DFT-PBE run on tetragonal WMgSr2O6, (001) plane strained biaxially by +2% finished: calculated E_gap = 2.96 eV; vs observed: unstrained WMgSr2O6 (I4/m): optical gap 3.6 eV (onset of absorption, approximate)
HSE06@PBE run on Ca2NF [P-3m1, #164] finished: calculated E_gap = 2.55 eV